Calculated properties

| compound | space group | system | method | remark | result |
|---|---|---|---|---|---|
| α-magnesium sulphate | - | O vacancy, Wyckoff position 8g (0.23, 0.46, 0.25) | HSE06 | further charges may be stable | (2+/+) CTL above the VBM 0.59 eV; (2+/+) CTL below the CBM 7.20 eV; (+/0) CTL above the VBM 1.80 eV; (+/0) CTL below the CBM 5.99 eV |
| AlSiP3 | Pnma | Al vacancy | r²SCAN with HSE06 band edges | further charges may be stable | number of unpaired electrons (q = -1) 0.00; number of unpaired electrons (q = -2) 1; number of unpaired electrons (q = -3) 0.00 |
| Y3CuGeS7 | P63 | antisite Y on the Ge sublattice | r²SCAN with HSE06 band edges | further charges may be stable | number of unpaired electrons (q = 0) 1; number of unpaired electrons (q = -1) 0.00 |
| Rb2SrThS4 | P2/m | interstitial H, under the most favorable growth conditions for the defect | r²SCAN+rVV10 with HSE06 band edges | - | E_f(q = +1, E_F = E_VBM) -0.42 eV; E_f(q = -1, E_F = E_VBM) 3.78 eV |
| Sb6O7(SO4)2 (100) | Ccc2 | O-terminated, with O, S, SbO, O, O, O, Sb, Sb and O beneath, from the bulk band edges | r2SCAN | - | IP 8.30 eV |
| Al4Cr2O9 | P-3c1 | (10-10) surface, ending in O over Al2O2 | r²SCAN+U | - | E_SS − E_V (filled surface states) 0.90 eV; unoccupied surface-state position below the conduction band edge 0.62 eV; direction-averaged surface stress (tensile positive) -0.4 N/m |
| pre-perovskite PTO (100) | I4/m | terminated by Pb (out of PbO), with O, O, O (out of PbO) and PbTi beneath | r2SCAN | - | surface energy γ 0.54 J m-2 |
| BaSrTi2O6 | P4/mmm | neutral O vacancy, site 1d at 0.5 0.5 0.5, O-rich | r2SCAN | - | ΔE_f 4.74 eV |
| LiCaYBr6 | P-31c | Tm dopant on a Ca site, under the most favorable growth conditions for the defect | r²SCAN+rVV10 with HSE06 band edges | further charges may be stable | E_f(q = +1, E_F = E_VBM) -3.44 eV; E_f(q = 0, E_F = E_VBM) 0.94 eV; E_f(q = -1, E_F = E_VBM) 6.21 eV |
| K3AlP2 | P-1 | P interstitial, under the most favorable growth conditions for the defect | r²SCAN+rVV10 with HSE06 band edges | further charges may be stable | formation energy ΔE_f with the Fermi level at the center of the bandgap 0.38 eV |
| La3RhO6 | R-3 | (10-11) surface, ending in half a plane of Rh over 2 O | r2SCAN | - | surface energy γ 1.30 J m-2 |
| Bi2Sn2S5 | P-3m1 | - | r²SCAN+rVV10 | - | nearest-neighbour Bi–S distance 2.73 angstrom; nearest-neighbour Sn–S distance 2.87 angstrom |
| potassium tetrahydroborate (100) | P42/nmc | H-terminated, with KBH2 beneath, from the bulk band edges | r2SCAN | - | IP 7.14 eV |
| ordered Mg0.25Zn0.75O | Pmn21 | - | r²SCAN with HSE06 band edges | - | p-type limit of E_F − E_V 0.21 eV; depth of the n-type pinning level below E_C -1.46 eV |
| Ba4Ga4SnSe12 (001) | P-421c | terminated by 2 Se, with 2 Se beneath | r²SCAN+rVV10 | - | E_SS − E_V (filled surface states) 0.36 eV; direction-averaged surface stress (tensile positive) 0.5 N/m |
| CaMnIrGe2 (103) | I-4m2 | terminated by half a plane of Mn, with Ir beneath | r2SCAN | - | work function 3.75 eV |